Simulation summary

[HSE06 hybrid DFT] scandium orthoniobate [Cmc21, #36] (remark: without LO-TO splitting): highest-frequency Γ mode without LO–TO splitting = 980 1/cm
[GGA-PBEsol] lithium tetraselenophosphate [Pmn21, #31], at 3 GPa (remark: without LO-TO splitting): highest-frequency Γ mode without LO–TO splitting = 465 1/cm
[HSE06 hybrid DFT] CaRu2GeAs [I4mm, #107] (remark: without LO-TO splitting): highest-frequency Γ mode without LO–TO splitting = 292 1/cm
[r2SCAN meta-GGA] CaGeO3 [R-3] (remark: without LO-TO splitting): highest-frequency Γ mode without LO–TO splitting = 708 1/cm